| formula | space group | theory | hole effective mass mh* harmonically averaged over directions [mₑ] |
|---|---|---|---|
| rhombohedral ordered Si0.3Ge0.7 | R3m | SCAN | 0.107 |